First-principles data

CsCl-type NiAl(110) with a thin Ta capping layer generated by the melt-quench method (layer areal density 26 atoms/nm², average of 2 samples, 93 Å² in-plane cell) was studied in r²SCAN (remark: a learned potential made the layer), where its average Al–Ta bond length between deposited atoms and the substrate equals 2.84 angstrom and its average Ni–Ta bond length between deposited atoms and the substrate equals 2.79 angstrom.
CsCl-type NiAl(110) with one Ta adatom per surface cell (A = 93 Å² per surface cell) was studied in r²SCAN, where its average Al–Ta bond length between deposited atoms and the substrate equals 2.63 angstrom and its average Ni–Ta bond length between deposited atoms and the substrate equals 2.30 angstrom.